First-principles data

compound	system	functional	remark	result
bare Ru(0001) surface	reaction [C2H3O2]* + TiCl4 → Cl* + [C2H3O2]TiCl3* at a full inhibitor layer of acetic acid (bound by AcOH → C2H3O2* + ½ H2; 7.6 per nm²), less one molecule per cell,, surface cell area 1.57 nm²	rev-vdW-DF2//r2SCAN+rVV10	not checked against measurements	ΔE, separated reactants → adsorbed products -1.35 eV
the reaction MoOF2* → MoOF* + F* on Mo(321)	-	optB88-vdW//rev-vdW-DF2	this method puts whole depositions too far uphill	reaction energy for separately adsorbed reactants and products -0.73 eV